## Y-Fe-Ga compound Y$_8$FeGa$_2$ in C2/m, (110) slab, 9.5 Å film
WC results
remark: doubtful: it includes the strain energy of another functional's geometry
surface energy per unit area: 1.2 J/m^2

## Ti-Pd-In compound TiPd$_2$In in P6$_3$/mmc, (10$\bar{1}$0) slab, 7.6 Å film
r2SCAN meta-GGA results
surface energy per unit area: 1.7 J/m^2

## Co-Pd-Al compound Co$_4$PdAl$_5$ in P4/mmm, (110) slab, 6.0 Å film
BEEF-vdW results
D(E) averaged from about 0.2 eV below to about 0.2 eV above E$_F$: 0.671 states/eV per atom
DOS spin polarization near E$_F$: -6.89 %
maximum atom-resolved spin moment: 0.598 μ_B

## Li6UO6 in R-3m, F substituting for O, 1 in 24
DFT (PBEsol) results
total spin magnetic moment of the cell: 1 μ_B
maximum atom-resolved spin moment: 0.534 μ_B

## Co-Cu compound Co$_7$Cu in Imm2
r2SCAN meta-GGA results
average volume per atom: 11 Å³/atom

## Ca-Rh-Ni compound Ca$_2$Rh$_3$Ni in R$\bar{3}$m, neutral interstitial hydrogen (H$_\text{i}$), 24-atom cell, from the pure elements
MACE-MPA-0 (machine-learned potential) results
ΔE$_f$: -0.4 eV

## InGa3Sb2Bi2 in C2
v2-sregTM results
D(E) averaged from about 0.4 eV below to about 0.4 eV above E$_F$: 0.061 states/eV per atom

## titanium aluminum carbide (Ti$_5$Al$_2$C$_3$) in R$\bar{3}$m, aluminum-site zinc (Zn$_\text{Al}$), 1 in 8
r2SCAN meta-GGA results
cell parameter a: 3.063 Å
unit cell dimension c: 48.53 Å
average of the 12 shortest interatomic distances from the doping site: 2.975 Å
ΔV$_{atom}$/V$_{atom}$: -0.027 %